Computed values

Within r2SCAN+rVV10, a surface N atom (bonded to 2 Si, and to Hf of the adsorbate; 1.4 Å below the adsorbate-free surface's top heavy atom) beside the adsorbed product of the step Hf-N-H* + TiCl4 → Hf-N-TiCl3* + HCl (earlier: HfCl4 binds at N-H and loses Cl as HCl, then NH3 replaces the grafted group's Cl with NH2, releasing HCl (three times)) on β-Si₃N₄(0001) slab terminated by 6.0 NH₂ and 6.0 NH per square nanometer of surface (adsorbed at an areal density of 0.67/nm²) (remark: the product may have lower forms) is found to have a bond length N-Si of 1.70 Å and a bond length N-Hf (to the adsorbate) of 2.14 Å.